Computed values

NaCuHgHfO4 [P2/m]
functional: HSE06
theoretical band-gap energy: 3.2 eV